Computed values

We ran HSE06 hybrid DFT on a cadmium substitutional on zinc (site 1 of 3) in Zn$_{2}$HgO$_{3}$ in Fdd2, no. 43 (1 out of 8) (remark: doubtful) and found that its calculated max. energy gap near E$_{F}$ is 0.834 eV.